Computed values

With r²SCAN + spin-orbit coupling, we obtain for n-type carriers in As1 In1 Pt5 (P4/mmm) (remark: The undoped crystal's own electrons and holes change the coefficient by 10 μV/K or more up to 10²¹ per cm³ at 300 K, up to 10²¹ at 600 K and up to 10²¹ at 900 K, and the second set's often at heavier doping and lower temperature too. Those values hang on the overlap, and on giving electrons and holes the same relaxation time. r2SCAN can close a real gap. HSE06 gives these bands no gap) an absolute Seebeck coefficient S(T = 900 K) at doping level N = 1e+18 cm⁻³ of -9 uV/K, an absolute Seebeck coefficient S(T = 900 K) at doping level N = 1e+19 cm⁻³ of -9 uV/K, an absolute Seebeck coefficient S(T = 900 K) at doping level N = 1e+20 cm⁻³ of -10 uV/K and an absolute Seebeck coefficient S(T = 900 K) at doping level N = 1e+21 cm⁻³ of -23 uV/K.
With HSE06 + spin-orbit coupling, we obtain for p-type transport in I2 Pd1 Te1 (P-1) an absolute Seebeck coefficient S(T = 900 K) at doping level N = 1e+18 cm⁻³ of -88 uV/K, an absolute Seebeck coefficient S(T = 900 K) at doping level N = 1e+19 cm⁻³ of 178 uV/K, an absolute Seebeck coefficient S(T = 900 K) at doping level N = 1e+20 cm⁻³ of 285 uV/K and an absolute Seebeck coefficient S(T = 900 K) at doping level N = 1e+21 cm⁻³ of 129 uV/K.
Calculations on n-type carriers in alpha-Ca2P2O7 with r²SCAN + spin-orbit coupling yield an absolute Seebeck coefficient S(T = 900 K) at doping level N = 1e+18 cm⁻³ of -552 uV/K, an absolute Seebeck coefficient S(T = 900 K) at doping level N = 1e+19 cm⁻³ of -354 uV/K and an absolute Seebeck coefficient S(T = 900 K) at doping level N = 1e+20 cm⁻³ of -168 uV/K.
Calculations on p-type transport in Al2 Ga1 In1 O6 (C2/c) with r²SCAN + spin-orbit coupling yield an absolute Seebeck coefficient S(T = 900 K) at doping level N = 1e+18 cm⁻³ of 768 uV/K, an absolute Seebeck coefficient S(T = 900 K) at doping level N = 1e+19 cm⁻³ of 570 uV/K, an absolute Seebeck coefficient S(T = 900 K) at doping level N = 1e+20 cm⁻³ of 372 uV/K and an absolute Seebeck coefficient S(T = 900 K) at doping level N = 1e+21 cm⁻³ of 178 uV/K.
With r²SCAN + spin-orbit coupling, we obtain for n-type carriers in Hf3 N6 P1 (Cmc2_1) (remark: The undoped crystal's own electrons and holes change the coefficient by 10 μV/K or more up to 10²¹ per cm³ at 300 K, up to 10²¹ at 600 K and up to 10²¹ at 900 K, and the second set's often at heavier doping and lower temperature too. Those values, of which some even have their sign reversed, hang on the overlap, and on giving electrons and holes the same relaxation time. r2SCAN can close a real gap. HSE06 gives these bands no gap) an absolute Seebeck coefficient S(T = 900 K) at doping level N = 1e+18 cm⁻³ of -3 uV/K, an absolute Seebeck coefficient S(T = 900 K) at doping level N = 1e+19 cm⁻³ of -3 uV/K, an absolute Seebeck coefficient S(T = 900 K) at doping level N = 1e+20 cm⁻³ of -3 uV/K and an absolute Seebeck coefficient S(T = 900 K) at doping level N = 1e+21 cm⁻³ of 2 uV/K.
Calculations on p-type transport in C2 Cu1 N7 Sr6 (P2_1/c) with HSE06 + spin-orbit coupling (remark: The holes are so heavy that they may hop rather than move in bands, which the calculation assumes) yield an absolute Seebeck coefficient S(T = 900 K) at doping level N = 1e+18 cm⁻³ of 811 uV/K, an absolute Seebeck coefficient S(T = 900 K) at doping level N = 1e+19 cm⁻³ of 613 uV/K, an absolute Seebeck coefficient S(T = 900 K) at doping level N = 1e+20 cm⁻³ of 414 uV/K and an absolute Seebeck coefficient S(T = 900 K) at doping level N = 1e+21 cm⁻³ of 212 uV/K.
Calculations on n-type carriers in Cs1 F3 Pb1 (R3c) with r²SCAN + spin-orbit coupling yield an absolute Seebeck coefficient S(T = 900 K) at doping level N = 1e+18 cm⁻³ of -590 uV/K, an absolute Seebeck coefficient S(T = 900 K) at doping level N = 1e+19 cm⁻³ of -392 uV/K, an absolute Seebeck coefficient S(T = 900 K) at doping level N = 1e+20 cm⁻³ of -200 uV/K and an absolute Seebeck coefficient S(T = 900 K) at doping level N = 1e+21 cm⁻³ of -60 uV/K.
Calculations on electrons in Mg3PN (P4/mbm) with HSE06 + spin-orbit coupling yield an absolute Seebeck coefficient S(T = 900 K) at doping level N = 1e+18 cm⁻³ of -593 uV/K, an absolute Seebeck coefficient S(T = 900 K) at doping level N = 1e+19 cm⁻³ of -396 uV/K, an absolute Seebeck coefficient S(T = 900 K) at doping level N = 1e+20 cm⁻³ of -214 uV/K and an absolute Seebeck coefficient S(T = 900 K) at doping level N = 1e+21 cm⁻³ of -88 uV/K.
Calculations on p-type transport in P10 Si7 Sr1 (P1) with HSE06 + spin-orbit coupling yield an absolute Seebeck coefficient S(T = 900 K) at doping level N = 1e+18 cm⁻³ of 689 uV/K, an absolute Seebeck coefficient S(T = 900 K) at doping level N = 1e+19 cm⁻³ of 500 uV/K, an absolute Seebeck coefficient S(T = 900 K) at doping level N = 1e+20 cm⁻³ of 302 uV/K and an absolute Seebeck coefficient S(T = 900 K) at doping level N = 1e+21 cm⁻³ of 106 uV/K.
Calculations on n-type carriers in cubic double perovskite Pb2ScTaO6 with r²SCAN + spin-orbit coupling yield an absolute Seebeck coefficient S(T = 900 K) at doping level N = 1e+18 cm⁻³ of -599 uV/K, an absolute Seebeck coefficient S(T = 900 K) at doping level N = 1e+19 cm⁻³ of -401 uV/K, an absolute Seebeck coefficient S(T = 900 K) at doping level N = 1e+20 cm⁻³ of -213 uV/K and an absolute Seebeck coefficient S(T = 900 K) at doping level N = 1e+21 cm⁻³ of -81 uV/K.
Calculations on p-type transport in Mg1 N2 Zn2 (P-3m1) with r²SCAN + spin-orbit coupling (remark: The undoped crystal's own electrons and holes change the coefficient by 10 μV/K or more up to 10¹⁸ per cm³ at 600 K and up to 10¹⁹ at 900 K, and the second set's often at heavier doping and lower temperature too. Those values, of which some even have their sign reversed, hang on the gap, and on giving electrons and holes the same relaxation time. r2SCAN usually makes a gap too narrow. HSE06 gives these bands a gap of 1.45 eV) yield an absolute Seebeck coefficient S(T = 900 K) at doping level N = 1e+18 cm⁻³ of -46 uV/K, an absolute Seebeck coefficient S(T = 900 K) at doping level N = 1e+19 cm⁻³ of 503 uV/K, an absolute Seebeck coefficient S(T = 900 K) at doping level N = 1e+20 cm⁻³ of 339 uV/K and an absolute Seebeck coefficient S(T = 900 K) at doping level N = 1e+21 cm⁻³ of 161 uV/K.
Calculations on holes in monoclinic Dy2O3 (C2/m) with r²SCAN + spin-orbit coupling yield an absolute Seebeck coefficient S(T = 900 K) at doping level N = 1e+18 cm⁻³ of 858 uV/K, an absolute Seebeck coefficient S(T = 900 K) at doping level N = 1e+19 cm⁻³ of 660 uV/K, an absolute Seebeck coefficient S(T = 900 K) at doping level N = 1e+20 cm⁻³ of 462 uV/K and an absolute Seebeck coefficient S(T = 900 K) at doping level N = 1e+21 cm⁻³ of 265 uV/K.
With r²SCAN + spin-orbit coupling, we obtain for p-type transport in O9 Si3 Sn1 Sr1 (P-6c2) an absolute Seebeck coefficient S(T = 900 K) at doping level N = 1e+18 cm⁻³ of 792 uV/K, an absolute Seebeck coefficient S(T = 900 K) at doping level N = 1e+19 cm⁻³ of 594 uV/K, an absolute Seebeck coefficient S(T = 900 K) at doping level N = 1e+20 cm⁻³ of 395 uV/K and an absolute Seebeck coefficient S(T = 900 K) at doping level N = 1e+21 cm⁻³ of 196 uV/K.
With HSE06 + spin-orbit coupling, we obtain for p-type transport in Ca1 P2 Sr1 (P-62m) an absolute Seebeck coefficient S(T = 900 K) at doping level N = 1e+18 cm⁻³ of 602 uV/K, an absolute Seebeck coefficient S(T = 900 K) at doping level N = 1e+19 cm⁻³ of 428 uV/K, an absolute Seebeck coefficient S(T = 900 K) at doping level N = 1e+20 cm⁻³ of 238 uV/K and an absolute Seebeck coefficient S(T = 900 K) at doping level N = 1e+21 cm⁻³ of 83 uV/K.
Calculations on p-type transport in La2 Li1 O6 V1 (P-1) with r²SCAN + spin-orbit coupling yield an absolute Seebeck coefficient S(T = 900 K) at doping level N = 1e+18 cm⁻³ of 823 uV/K, an absolute Seebeck coefficient S(T = 900 K) at doping level N = 1e+19 cm⁻³ of 624 uV/K, an absolute Seebeck coefficient S(T = 900 K) at doping level N = 1e+20 cm⁻³ of 426 uV/K and an absolute Seebeck coefficient S(T = 900 K) at doping level N = 1e+21 cm⁻³ of 227 uV/K.
Calculations on electrons in HgSnS (P3m1) with HSE06 + spin-orbit coupling yield an absolute Seebeck coefficient S(T = 900 K) at doping level N = 1e+18 cm⁻³ of -165 uV/K, an absolute Seebeck coefficient S(T = 900 K) at doping level N = 1e+19 cm⁻³ of -369 uV/K, an absolute Seebeck coefficient S(T = 900 K) at doping level N = 1e+20 cm⁻³ of -231 uV/K and an absolute Seebeck coefficient S(T = 900 K) at doping level N = 1e+21 cm⁻³ of -94 uV/K.
Calculations on n-type carriers in O2 Pd1 (Pnnm) with r²SCAN + spin-orbit coupling (remark: The undoped crystal's own electrons and holes change the coefficient by 10 μV/K or more up to 10²⁰ per cm³ at 600 K and up to 10²⁰ at 900 K, and the second set's often at heavier doping and lower temperature too. Those values hang on the gap, and on giving electrons and holes the same relaxation time. r2SCAN usually makes a gap too narrow. HSE06 gives these bands a gap of 1.41 eV) yield an absolute Seebeck coefficient S(T = 900 K) at doping level N = 1e+18 cm⁻³ of -83 uV/K, an absolute Seebeck coefficient S(T = 900 K) at doping level N = 1e+19 cm⁻³ of -100 uV/K, an absolute Seebeck coefficient S(T = 900 K) at doping level N = 1e+20 cm⁻³ of -233 uV/K and an absolute Seebeck coefficient S(T = 900 K) at doping level N = 1e+21 cm⁻³ of -255 uV/K.
Calculations on p-type transport in Cu2 Si2 Th1 (I4/mmm) with r²SCAN + spin-orbit coupling (remark: The undoped crystal's own electrons and holes change the coefficient by 10 μV/K or more up to 10²¹ per cm³ at 300 K, up to 10²¹ at 600 K and up to 10²¹ at 900 K, and the second set's often at heavier doping and lower temperature too. Those values, of which some even have their sign reversed, hang on the overlap, and on giving electrons and holes the same relaxation time. r2SCAN can close a real gap) yield an absolute Seebeck coefficient S(T = 900 K) at doping level N = 1e+18 cm⁻³ of -3 uV/K, an absolute Seebeck coefficient S(T = 900 K) at doping level N = 1e+19 cm⁻³ of -2 uV/K, an absolute Seebeck coefficient S(T = 900 K) at doping level N = 1e+20 cm⁻³ of -2 uV/K and an absolute Seebeck coefficient S(T = 900 K) at doping level N = 1e+21 cm⁻³ of 1 uV/K.
Calculations on p-type transport in Cu1 Ga1 Se4 Sn1 (I-4) with HSE06 + spin-orbit coupling yield an absolute Seebeck coefficient S(T = 900 K) at doping level N = 1e+18 cm⁻³ of 706 uV/K, an absolute Seebeck coefficient S(T = 900 K) at doping level N = 1e+19 cm⁻³ of 509 uV/K, an absolute Seebeck coefficient S(T = 900 K) at doping level N = 1e+20 cm⁻³ of 316 uV/K and an absolute Seebeck coefficient S(T = 900 K) at doping level N = 1e+21 cm⁻³ of 149 uV/K.
With HSE06 + spin-orbit coupling, we obtain for n-type carriers in Al1 Au1 Mg2 Se4 (I-42m) an absolute Seebeck coefficient S(T = 900 K) at doping level N = 1e+18 cm⁻³ of -418 uV/K, an absolute Seebeck coefficient S(T = 900 K) at doping level N = 1e+19 cm⁻³ of -227 uV/K and an absolute Seebeck coefficient S(T = 900 K) at doping level N = 1e+20 cm⁻³ of -81 uV/K.
Calculations on n-type carriers in Ga1 La2 N3 (C2/c) with r²SCAN + spin-orbit coupling yield an absolute Seebeck coefficient S(T = 900 K) at doping level N = 1e+18 cm⁻³ of -729 uV/K, an absolute Seebeck coefficient S(T = 900 K) at doping level N = 1e+19 cm⁻³ of -531 uV/K, an absolute Seebeck coefficient S(T = 900 K) at doping level N = 1e+20 cm⁻³ of -335 uV/K and an absolute Seebeck coefficient S(T = 900 K) at doping level N = 1e+21 cm⁻³ of -152 uV/K.
With r²SCAN + spin-orbit coupling, we obtain for p-type transport in HgC12N6H8Br2 (P-1) (remark: The undoped crystal's own electrons and holes change the coefficient by 10 μV/K or more up to 10¹⁸ per cm³ at 900 K, and the second set's often at heavier doping and lower temperature too. Those values hang on the gap, and on giving electrons and holes the same relaxation time. r2SCAN usually makes a gap too narrow. HSE06 gives these bands a gap of 2.51 eV) an absolute Seebeck coefficient S(T = 900 K) at doping level N = 1e+18 cm⁻³ of 712 uV/K, an absolute Seebeck coefficient S(T = 900 K) at doping level N = 1e+19 cm⁻³ of 537 uV/K, an absolute Seebeck coefficient S(T = 900 K) at doping level N = 1e+20 cm⁻³ of 338 uV/K and an absolute Seebeck coefficient S(T = 900 K) at doping level N = 1e+21 cm⁻³ of 134 uV/K.
With r²SCAN + spin-orbit coupling, we obtain for n-type carriers in Ge1 S1 Se3 Zr1 (Cmc2_1) (remark: The undoped crystal's own electrons and holes change the coefficient by 10 μV/K or more up to 10¹⁸ per cm³ at 900 K, and the second set's often at heavier doping and lower temperature too. Those values hang on the gap, and on giving electrons and holes the same relaxation time. r2SCAN usually makes a gap too narrow. HSE06 gives these bands a gap of 1.24 eV) an absolute Seebeck coefficient S(T = 900 K) at doping level N = 1e+18 cm⁻³ of -400 uV/K, an absolute Seebeck coefficient S(T = 900 K) at doping level N = 1e+19 cm⁻³ of -485 uV/K, an absolute Seebeck coefficient S(T = 900 K) at doping level N = 1e+20 cm⁻³ of -294 uV/K and an absolute Seebeck coefficient S(T = 900 K) at doping level N = 1e+21 cm⁻³ of -107 uV/K.
Calculations on electrons in Ag2HgSiS4 (Pmn21) with r²SCAN + spin-orbit coupling yield an absolute Seebeck coefficient S(T = 900 K) at doping level N = 1e+18 cm⁻³ of -441 uV/K, an absolute Seebeck coefficient S(T = 900 K) at doping level N = 1e+19 cm⁻³ of -256 uV/K and an absolute Seebeck coefficient S(T = 900 K) at doping level N = 1e+20 cm⁻³ of -105 uV/K.
Calculations on electrons in TlHgCl3 (Pnma) with r²SCAN + spin-orbit coupling yield an absolute Seebeck coefficient S(T = 900 K) at doping level N = 1e+18 cm⁻³ of -674 uV/K, an absolute Seebeck coefficient S(T = 900 K) at doping level N = 1e+19 cm⁻³ of -476 uV/K, an absolute Seebeck coefficient S(T = 900 K) at doping level N = 1e+20 cm⁻³ of -279 uV/K and an absolute Seebeck coefficient S(T = 900 K) at doping level N = 1e+21 cm⁻³ of -97 uV/K.
Calculations on p-type transport in Ag2 Se4 Sn1 Sr1 (I222) with r²SCAN + spin-orbit coupling (remark: The undoped crystal's own electrons and holes change the coefficient by 10 μV/K or more up to 10¹⁸ per cm³ at 300 K, up to 10¹⁹ at 600 K and up to 10¹⁹ at 900 K, and the second set's often at heavier doping and lower temperature too. Those values hang on the gap, and on giving electrons and holes the same relaxation time. r2SCAN usually makes a gap too narrow. HSE06 gives these bands a gap of 0.62 eV) yield an absolute Seebeck coefficient S(T = 900 K) at doping level N = 1e+18 cm⁻³ of 23 uV/K, an absolute Seebeck coefficient S(T = 900 K) at doping level N = 1e+19 cm⁻³ of 134 uV/K and an absolute Seebeck coefficient S(T = 900 K) at doping level N = 1e+20 cm⁻³ of 144 uV/K.
Calculations on n-type carriers in KAl2(PO4)2F·4H2O (Pba2) with HSE06 + spin-orbit coupling yield an absolute Seebeck coefficient S(T = 900 K) at doping level N = 1e+18 cm⁻³ of -560 uV/K, an absolute Seebeck coefficient S(T = 900 K) at doping level N = 1e+19 cm⁻³ of -363 uV/K and an absolute Seebeck coefficient S(T = 900 K) at doping level N = 1e+20 cm⁻³ of -178 uV/K.
With r²SCAN + spin-orbit coupling, we obtain for p-type transport in Nb3 O20 Ta1 V4 (Pm) an absolute Seebeck coefficient S(T = 900 K) at doping level N = 1e+18 cm⁻³ of 789 uV/K, an absolute Seebeck coefficient S(T = 900 K) at doping level N = 1e+19 cm⁻³ of 590 uV/K, an absolute Seebeck coefficient S(T = 900 K) at doping level N = 1e+20 cm⁻³ of 392 uV/K and an absolute Seebeck coefficient S(T = 900 K) at doping level N = 1e+21 cm⁻³ of 196 uV/K.
With r²SCAN + spin-orbit coupling, we obtain for electrons in Na3TaF8 (C2/c) (remark: The electrons are so heavy that they may hop rather than move in bands, which the calculation assumes) an absolute Seebeck coefficient S(T = 900 K) at doping level N = 1e+18 cm⁻³ of -809 uV/K, an absolute Seebeck coefficient S(T = 900 K) at doping level N = 1e+19 cm⁻³ of -611 uV/K, an absolute Seebeck coefficient S(T = 900 K) at doping level N = 1e+20 cm⁻³ of -412 uV/K and an absolute Seebeck coefficient S(T = 900 K) at doping level N = 1e+21 cm⁻³ of -208 uV/K.
Calculations on p-type transport in Ag1 F6 V1 (C2/m) with r²SCAN + spin-orbit coupling (remark: The undoped crystal's own electrons and holes change the coefficient by 10 μV/K or more up to 10¹⁹ per cm³ at 900 K, and the second set's often at heavier doping and lower temperature too. Those values hang on the gap, and on giving electrons and holes the same relaxation time. r2SCAN usually makes a gap too narrow. HSE06 gives these bands a gap of 2.10 eV) yield an absolute Seebeck coefficient S(T = 900 K) at doping level N = 1e+18 cm⁻³ of 544 uV/K, an absolute Seebeck coefficient S(T = 900 K) at doping level N = 1e+19 cm⁻³ of 592 uV/K, an absolute Seebeck coefficient S(T = 900 K) at doping level N = 1e+20 cm⁻³ of 449 uV/K and an absolute Seebeck coefficient S(T = 900 K) at doping level N = 1e+21 cm⁻³ of 254 uV/K.
Calculations on n-type carriers in cubic SrF2 (Fm-3m) with HSE06 + spin-orbit coupling yield an absolute Seebeck coefficient S(T = 900 K) at doping level N = 1e+18 cm⁻³ of -552 uV/K, an absolute Seebeck coefficient S(T = 900 K) at doping level N = 1e+19 cm⁻³ of -355 uV/K and an absolute Seebeck coefficient S(T = 900 K) at doping level N = 1e+20 cm⁻³ of -170 uV/K.
Calculations on n-type carriers in Ca2 O6 Ti1 Zr1 (P2_1/c) with HSE06 + spin-orbit coupling yield an absolute Seebeck coefficient S(T = 900 K) at doping level N = 1e+18 cm⁻³ of -779 uV/K, an absolute Seebeck coefficient S(T = 900 K) at doping level N = 1e+19 cm⁻³ of -581 uV/K, an absolute Seebeck coefficient S(T = 900 K) at doping level N = 1e+20 cm⁻³ of -385 uV/K and an absolute Seebeck coefficient S(T = 900 K) at doping level N = 1e+21 cm⁻³ of -197 uV/K.